First-principles data

| compound | symmetry | system | theory | remark | result |
|---|---|---|---|---|---|
| wurtzite GaN | P63mc | B on Ga's site next to Li on Ga's site, charge -1, C1 symmetry, local vibrational mode: the 2nd highest of 9 | r²SCAN | may lie within the host's longitudinal optical band | harmonic wavenumber ν̃ 762 cm-1; harmonic wavenumber ν̃ after ¹¹B → ¹⁰B isotope substitution of the defect boron atom 777 cm-1 |
| an extra Co atom in silicon-rich hydrogenated amorphous silicon nitride (SiN:H) with 13% H | - | charge +3, Fermi level at mid-gap, mean over cells' lowest sites | HSE06 on r2SCAN geometries | not checked against measurements; the glass is a bond-switching model; charge or spin leaves the guest in some cells; an electronic state is unsure; this method may prefer other sites | solution energy with a gas-phase Co atom as reference 1.34 eV |